PBEsol on r²SCAN+rVV10 geometries gives a substrate-free TiO2 film (tetragonal rutile, P42/mnm) with (001) orientation and 5 layers of cations (pristine surface) (remark: not checked against measurements; these methods wrongly put other TiO2 phases below rutile) an energy above the bulk P42/mnm rutile phase of 901.8 meV per cation.